Computed values

substrate-free Hf0.5Zr0.5O2 film with a thickness of 8 cation layers, cut parallel to the (100) plane of the polar Pca21 crystal, polar axis c, Hf and Zr in alternate planes, with 2 × (O replaced by 2 F) on each face per 26 Å² cell
functional: r2SCAN+rVV10
remark: not checked against measurements
surface energy (mean of both faces, relative to the crystal and free HF and H2O at 0 K): -1.1 J/m²
energy relative to the bulk monoclinic (P21/c) phase and free HF and H2O at 0 K: -178.0 meV per cation
energy of the crystal that it was cut from relative to the bulk monoclinic (P21/c) phase: 38.7 meV per cation
energy change from the bare film (per O replaced by 2 F, taking up HF and giving off H2O, negative if favorable): -2.365 eV
vacuum level at the polarization's positive face minus that at its negative face: -0.19 eV
change in ionisation energy from the bare film (from the bulk band edge, mean of both faces): 1.51 eV

amorphous In-Zn oxide (In:Zn = 1:2), In atom (neighbours O at 2.14, 2.16, 2.17, 2.18, 2.22 and 2.28 Å; nearest metal Zn at 3.12 Å; 5.46 Å from the defect) at an O vacancy holding one H (charge 0; as H on metal; the missing O was bonded to 1 In and 3 Zn; nearest metals Zn at 2.0 Å, Zn at 2.2 Å, Zn at 2.3 Å, In at 2.4 Å and Zn at 2.7 Å)
functional: HSE06 on r2SCAN geometries
remark: not checked against measurements; a learned potential made the glass; it may ionize in a larger cell; this method's Ga and In couplings were 30 to 70% too small in two measured radicals; the isotropic part lacks core polarization; this form is never the stable one in HSE06
isotropic ¹¹⁵In hyperfine coupling: 26.2 MHz
principal ¹¹⁵In hyperfine value (smallest in size): 25.4 MHz
principal ¹¹⁵In hyperfine value (middle in size): 25.7 MHz
principal ¹¹⁵In hyperfine value (largest in size): 27.5 MHz

the gas-phase dissociation InCl2(StBu)⁻ → InCl(StBu) + Cl⁻
functional: ωB97M-V//ωB97X-D3(BJ)
remark: not checked against measurements
dissociation energy at 0 K: 2.21 eV

corundum (Al2O3), C(Al)-C(O), charge -1, C1 symmetry, local vibrational mode: the highest of 3, shared by the defect's C and C
functional: r²SCAN
remark: its lab check passed, but had no case like this
harmonic wavenumber: 1581 cm-1
harmonic wavenumber (¹³C in place of ¹²C at both of the defect's C): 1519 cm-1

a-InGaZnO (In:Ga:Zn = 1:3:2), O vacancy holding one H (charge 0; as H on metal; the missing O was bonded to 2 Ga and 1 Zn; nearest metals Ga at 1.7 Å, Ga at 1.8 Å, Zn at 2.0 Å, Ga at 3.5 Å and Zn at 3.6 Å)
functional: HSE06
remark: not checked against measurements; a learned potential made the glass
energy relative to the mean of the two neighbouring charge states (positive if this form is never stable): 0.97 eV

diamond-cubic Ge [Fd-3m], H on Ge's site
functional: HSE06
remark: an unsure finite-size correction; may be too deep; a charge may not be stable; this method missed its lab check on levels
emission width at 300 K (hole capture at charge -2): 0.18 eV

one Rh atom on free-standing pristine graphene, where it lands
functional: r2SCAN+rVV10
remark: this method missed its lab check
distance from the sheet's mid-plane: 1.80 Å

C2SiTi3 [P6_3/mmc, no. 194], W(i)
functional: PBEsol on r2SCAN geometries
remark: not checked against measurements
solution energy (against bulk W): 2.82 eV

bare (110)-oriented molybdenum surface, C atom (bonded to 3 H and C) of intact adsorbed Si(nPr)Cl3, coverage 0.89 per nm²
functional: r2SCAN+rVV10
remark: at best metastable, as a reacted form is lower
shortest bond length C-H: 1.09 Å
longest bond length C-H: 1.10 Å
bond length C-C: 1.52 Å
height above the adsorbate-free surface's top heavy atom: 3.9 Å

amorphous In-Ga-Zn oxide (In:Ga:Zn = 3:1:1), O atom (neighbours In at 2.10 Å (which has 5 O), In at 2.12 Å (6 O), In at 2.12 Å (5 O); 2.23 Å from the defect) at an O vacancy (charge +2; the missing O was bonded to 3 In; nearest metals In at 2.2 Å, In at 2.2 Å, In at 2.7 Å, In at 3.4 Å and In at 3.6 Å), 1 eV broadening, energy scale calibrated to ZnO's measured peak
functional: r2SCAN with a full core hole
remark: such values missed their lab check; a learned potential made the glass; includes a lasting rearrangement of the glass
onset of the O K-edge absorption (where the cross-section reaches 0.25 Mb): 531.46 eV
centroid of the O K-edge absorption (over 528 to 548 eV): 538.06 eV
peak energy of the O K-edge absorption (1st of 3 peaks): 532.9 eV
peak energy of the O K-edge absorption (2nd of 3 peaks): 536.2 eV
peak energy of the O K-edge absorption (3rd of 3 peaks): 539.7 eV

gas-phase reaction SiMe3(NHSiMe3) + H2O → SiMe2(NHSiMe3)(OH) + CH4
functional: transition-state theory on ωB97M(2)//PBE0-D3(BJ)
remark: not checked against measurements; the barrier from the reactants' complex may be much higher
log10 of the rate per molecule in s⁻¹ under 100 Pa of the co-reactant (200 °C): -19.3
log10 of the rate per molecule in s⁻¹ under 100 Pa of the co-reactant (300 °C): -15.7
log10 of the rate per molecule in s⁻¹ under 100 Pa of the co-reactant (400 °C): -13.1

initially bare bixbyite In2O3(111), after replacing 6.8 O per nm² by 2 F each, removal of one surface atom as InF3(g), 1.78 nm² cell
functional: HSE06//r2SCAN+rVV10
remark: not checked against measurements; a rebuilt layer, which a real surface needn't reach; an upper bound
removal energy (at the easiest site found, with any ligands taken from the surface): 4.45 eV

He–Mg pair (neutral atoms, isolated), lowest electronic state found, spin-unrestricted
functional: scalar-relativistic r2SCAN
net number of unpaired spins (0.6 Å apart): 0.00
net number of unpaired spins (0.7 Å apart): 0.00
net number of unpaired spins (0.8 Å apart): 0.00
net number of unpaired spins (0.9 Å apart): 0.00
net number of unpaired spins (1 Å apart): 0.00
net number of unpaired spins (1.1 Å apart): 0.00

bare (110)-oriented tungsten surface, ordered monolayer of the phosphonic acid C6H7O3P (R-PO(OH)2 → RPO3H* + ½ H2, R = phenyl), 4.72 molecules per nm², 2 per cell
functional: rev-vdW-DF2
remark: not checked against measurements
reaction energy per molecule (from the uncoated surface and the gas, negative if favourable): -3.21 eV
reaction energy per area (from the uncoated surface and the gas, negative if favourable): -15.2 eV/nm²
work function of the uncoated surface: 5.06 eV

the gas-phase dissociation RhCp(CNMe) → Rh(CNMe) + Cp, CNMe: methyl isocyanide
functional: B2GP-PLYP-D3(BJ)//ωB97X-D3(BJ)
remark: not checked against measurements; a ground state's spin is unsure
bond dissociation energy at 0 K: 2.95 eV

polar orthorhombic (Pca21) ZrO2 with Ba on 6.25% of the cation sites and compensating vacancies on 3.12% of the O sites, stress-free, one quasi-random Zr30Ba2O62 cell, lowest unconstrained path found for polarization reversal in 32 formula units
functional: r²SCAN
remark: not checked against measurements
switching barrier: 26.3 meV per formula unit

supported Rh_6 cluster on NH2- and NH-covered β-Si3N4(10-10) (4.5 and 4.5 per nm², respectively), lowest form found, unreacted with the surface
functional: GGA-PBEsol
remark: the same calculation in r2SCAN+rVV10 missed its lab check; an atom lies within the surface; may include a change of the surface itself
energy to detach one atom as an isolated adatom: 2.31 eV

non-crystalline Ga2O3, O atom (neighbours Ga at 1.90 Å (which has 5 O), Ga at 1.93 Å (5 O), Ga at 2.00 Å (5 O)), defect-free, quenched sample 1, 1 eV broadening, energy scale calibrated to ZnO's measured peak
functional: LAK with a full core hole on r2SCAN geometries
remark: not checked against measurements; a learned potential made the glass
peak cross-section of the O K-edge absorption (1st of 4 peaks): 1.33 Mb
peak cross-section of the O K-edge absorption (2nd of 4 peaks): 0.84 Mb
peak cross-section of the O K-edge absorption (3rd of 4 peaks): 0.47 Mb
peak cross-section of the O K-edge absorption (4th of 4 peaks): 0.43 Mb

CuAl2(001) (θ phase, Al termination) with W on one top-plane Al site
functional: BEEF-vdW on rescaled rev-vdW-DF2 geometries
remark: the same calculation in rev-vdW-DF2 missed its lab check on pure metals
substitution energy (W taken from solid W, Al returned to solid Al): 1.68 eV
segregation energy (from the like site 4.7 Å deep, negative if this site is favored): 0.49 eV

3C-GaP, Sn(Ga), charge +1, no free-carrier scattering, 1e20 defects/cm³
functional: PBEsol (partly with r2SCAN force constants) + T-matrix and Boltzmann transport
remark: the same calculation in r2SCAN missed its lab check on dopants that give free carriers; the defect's scattering is probably a little low
lattice thermal conductivity at 200 K: 80.5 W/(m K)
lattice thermal conductivity at 400 K: 41.3 W/(m K)
lattice thermal conductivity at 600 K: 27.6 W/(m K)

Si-Si bond scission (Si cluster model: Si(SiH3)(OH)2-SiH3, etchant: 2 × HF, solvent: water), 3 further explicit waters, etchant at 1 mol/L, its parts already together, associative path
functional: ωB97M-V/SMD//B3LYP-D4
remark: this method missed its lab check
Gibbs energy barrier at 25 °C (largest rise from the reactants or any minimum reached first): 74.7 kJ/mol
log10 of the Eyring rate per bond in s⁻¹ (25 °C, 1 mol/L of preassociated etchant): -0.3

gaseous PFCl, name: chlorofluorophosphorus
functional: ωB97M-V without VV10//ωB97X-D3(BJ)
dipole moment: 0.87 D

low-density amorphous structure of InGaZnO4 at 5.53 grams per cubic centimetre, In atom (bonded to 5 O and 1 H; to 6 O without the defect; 2.15 Å from the defect) at an O vacancy holding one H (charge +1; as H on metal; the missing O was bonded to 1 In and 2 Ga; nearest metals Ga at 1.7 Å, In at 2.2 Å, Ga at 2.5 Å, Zn at 3.0 Å and Ga at 3.5 Å)
functional: LAK on r2SCAN geometries
remark: such values missed their lab check, which had only other elements; a learned potential made the glass
quadrupole coupling C_Q of ¹¹⁵In: 218 MHz

Be–Cl pair (neutral atoms, isolated), lowest electronic state found, spin-unrestricted
functional: scalar-relativistic r2SCAN
expectation value of S² (0.3 Å apart): 0.75
expectation value of S² (0.35 Å apart): 0.75
expectation value of S² (0.4 Å apart): 0.75
expectation value of S² (0.45 Å apart): 0.75
expectation value of S² (0.5 Å apart): 0.75
expectation value of S² (0.6 Å apart): 0.75